Task: estimate the SCAN+rVV10 result for FeCo2B in Pna2_1 (remark: doubtful: it includes the strain energy of another functional's geometry).
Answer: energy of mixing from Fe3B and Co3B in the Pnma structure -4.539 meV/atom